{"formula": "SrCaGe (100)", "sg": "P4/nmm, #129", "case": "12.2-Å-thick slab", "xc": "LAK", "remark": "doubtful: it includes the strain energy of another functional's geometry", "surface energy per unit area [J/m^2]": 0.69}
{"formula": "NbCo₂B₂ (010)", "sg": "Cmc2₁, #36", "case": "14.2-Å-thick slab", "xc": "r²SCAN", "surface energy per unit area [J/m^2]": 3.28}
{"formula": "Ag₇Cu₂ (010)", "sg": "P1̄, #2", "case": "9.6-Å-thick slab", "xc": "EAM (force field)", "surface energy per unit area [J/m^2]": 1.20}
{"formula": "CaYAgS₃ (100)", "sg": "P2₁/m, #11", "case": "21.9-Å-thick slab", "xc": "r2SCAN+SOC", "remark": "doubtful: it includes the strain energy of another functional's geometry", "surface energy per unit area [J/m^2]": 0.91}
{"formula": "LaZnPO (101)", "sg": "P4/nmm, #129", "case": "3.6-Å-thick slab", "xc": "AM05", "remark": "doubtful: it includes the strain energy of another functional's geometry", "surface energy per unit area [J/m^2]": 0.83}
{"formula": "TiTaWRu (110)", "sg": "P4mm, #99", "case": "13.3-Å-thick slab", "xc": "PET-MAD-S 1.6 (machine-learned potential)", "surface energy per unit area [J/m^2]": 2.99}
{"formula": "θ-CuGa₂ (001)", "case": "11.5-Å-thick slab", "xc": "PET-MAD-S 1.6 (machine-learned potential)", "surface energy per unit area [J/m^2]": 1.04}
{"formula": "Ta₈V (110)", "sg": "I4/mmm, #139", "case": "13.8-Å-thick slab", "xc": "PET-OMat-S (machine-learned potential)", "surface energy per unit area [J/m^2]": 2.17}
{"formula": "CoAuCu₄Sn₆ (101̄0)", "sg": "P3̄m1, #164", "case": "3.5-Å-thick slab", "xc": "GGA-PBEsol", "surface energy per unit area [J/m^2]": 0.89}
{"formula": "CsC2N5", "sg": "C2/c", "case": "(001) surface, 12.0 Å film", "xc": "HSE", "surface energy per unit area [J/m^2]": 0.05}
{"formula": "NbSn₂ (001)", "sg": "I4/mmm, #139", "case": "18.5-Å-thick slab", "xc": "HSE", "remark": "doubtful: it includes the strain energy of another functional's geometry", "surface energy per unit area [J/m^2]": 1.12}
{"formula": "Ru₄Rh₃ (0001)", "sg": "P6₃/m, #176", "case": "10.7-Å-thick slab", "xc": "MS-B86bl", "remark": "doubtful: it includes the strain energy of another functional's geometry", "surface energy per unit area [J/m^2]": 2.64}
{"formula": "Mn₂FeAl₃ (101)", "sg": "P4/mmm, #123", "case": "5.4-Å-thick slab", "xc": "r²SCAN", "remark": "doubtful: it includes the strain energy of another functional's geometry", "surface energy per unit area [J/m^2]": 1.75}
{"formula": "Ti₅CrRh₄ (110)", "sg": "P4/mmm, #123", "case": "4.2-Å-thick slab", "xc": "GGA-PBEsol", "surface energy per unit area [J/m^2]": 2.15}
{"formula": "CdZn₂S₃ (101̄0)", "sg": "P31m, #157", "case": "11.7-Å-thick slab", "xc": "Stillinger-Weber (force field)", "surface energy per unit area [J/m^2]": 1.05}
{"formula": "InAuCuBi", "sg": "P3m1", "case": "(11-20) surface, 8.7 Å film", "xc": "rev-vdW-DF2", "remark": "doubtful: it includes the strain energy of another functional's geometry", "surface energy per unit area [J/m^2]": 0.79}